Computed values

Pd8Sn (I4/mmm) / DFT-r2SCAN / volume: 15 A^3/atom
AlGa4Pt3La2 (P-4m2), La-site Hf, substitution level 1/8 / r2SCAN+SOC (remark: doubtful: it includes the strain energy of another functional's geometry) / substitution energy: 1.9 eV
Ca2AuP (Cm) / GW (G0W0@HSE06) / calculated bandgap energy: 1.1 eV
Ni2Pd2TiZrHfAs4 (Pm), neutral Hf vacancy defect, 44 atoms per supercell, pure elements as reference / r2SCAN+SOC (remark: doubtful: it includes the strain energy of another functional's geometry) / formation enthalpy: 3.3 eV